First-principles data

DFT (r2SCAN) run on Y3SiN4F in P63mc finished: magnetic moment per atom = 0.00 μB/atom
DFT (r2SCAN) run on Ag2HfSiO5 in Fmmm finished: magnetic moment per atom = 0.00 μB/atom
DFT (r2SCAN) run on H3Pr in Pnma, No. 62 (remark: 4f moments left out) finished: magnetic moment per atom = 0.00 μB/atom
DFT (r2SCAN) run on Ba2P3W in P-1, No. 2 finished: magnetic moment per atom = 0.00 μB/atom
r2SCAN+rVV10 run on SbSn in P-3m1, No. 164 finished: magnetic moment per atom = 0.00 μB/atom
DFT (r2SCAN) run on Cr3La in Cmcm, No. 63 finished: magnetic moment per atom = 0.00 μB/atom
r2SCAN+rVV10 run on ScTi3N5 in Cm finished: magnetic moment per atom = 0.00 μB/atom
DFT (r2SCAN) run on Mg2Nb3W5 in R-3m, No. 166 finished: magnetic moment per atom = 0.00 μB/atom
DFT (r2SCAN) run on AlMnO2 in R-3m, No. 166 (remark: the magnetic order is undecided) finished: magnetic moment per atom = 0.00 μB/atom
DFT (r2SCAN) run on AlBaNaO6W in P42/mmc, No. 131 finished: magnetic moment per atom = 0.00 μB/atom
DFT (r2SCAN) run on Au2InScSnTh in P-4m2, No. 115 finished: magnetic moment per atom = 0.00 μB/atom
DFT (r2SCAN) run on Cr3Cu2S4Te in P6/mmm, No. 191 finished: magnetic moment per atom = 0.00 μB/atom
DFT (r2SCAN) run on Ba3RuO5 in P4/ncc finished: magnetic moment per atom = 0.00 μB/atom
DFT (r2SCAN) run on HfMoMn4Al2 in P4/mmm finished: magnetic moment per atom = 1.39 μB/atom
DFT (r2SCAN) run on Ge2Sc3 in P63/mmc, No. 194 finished: magnetic moment per atom = 0.00 μB/atom
DFT (r2SCAN) run on NiYZn4 in P63/mmc, No. 194 finished: magnetic moment per atom = 0.00 μB/atom
r2SCAN+rVV10 run on BiO2Sc in P63/mmc, No. 194 finished: magnetic moment per atom = 0.00 μB/atom
DFT (r2SCAN) run on GeO7Y3 in C2221, No. 20 (remark: the magnetic order is undecided) finished: magnetic moment per atom = 0.09 μB/atom
DFT (r2SCAN) run on N6Nb3V2 in P63/mcm, No. 193 finished: magnetic moment per atom = 0.10 μB/atom
DFT (r2SCAN) run on MoSr3Te5 in P21/m, No. 11 finished: magnetic moment per atom = 0.00 μB/atom
r2SCANh run on F4FeLi2 in Pbam, No. 55 (remark: the magnetic order is undecided) finished: magnetic moment per atom = 0.00 μB/atom
DFT (r2SCAN) run on N2OSc2V in P3m1, No. 156 (remark: the magnetic order is undecided) finished: magnetic moment per atom = 0.00 μB/atom
r2SCAN+U run on Cu4Fe3In8MnO20 in Pmm2, No. 25 finished: magnetic moment per atom = 0.00 μB/atom
DFT (r2SCAN) run on N2SnZn in Pmc21, No. 26 finished: magnetic moment per atom = 0.00 μB/atom
r2SCAN+rVV10 run on KPZn in P63/mmc, No. 194 finished: magnetic moment per atom = 0.00 μB/atom
DFT (r2SCAN) run on Cs8PtAu6 in Fm-3m finished: magnetic moment per atom = 0.00 μB/atom
DFT (r2SCAN) run on Ca6LiN6Ni5 in Pmmm, No. 47 finished: magnetic moment per atom = 0.00 μB/atom
r2SCAN+U run on CuHfNiO4 in P4/nmm, No. 129 (remark: the magnetic order is undecided) finished: magnetic moment per atom = 0.14 μB/atom
r2SCAN+rVV10 run on Fr4SnTe4 in P-421c, No. 114 finished: magnetic moment per atom = 0.00 μB/atom
r2SCAN+D4 run on CsSe2TeV3 in P21/m, No. 11 finished: magnetic moment per atom = 0.32 μB/atom
DFT (r2SCAN) run on Sc2Ir5BeB2 in P4/mbm finished: magnetic moment per atom = 0.00 μB/atom
DFT (r2SCAN) run on Au2CoFe in P4/nmm, No. 129 (remark: the magnetic order is undecided) finished: magnetic moment per atom = 1.26 μB/atom